Simulation summary

## RuNiCo6 intermetallic (space group Pmm2, No. 25)
DFT-PBEsol results
net moment: 1.2 μB per atom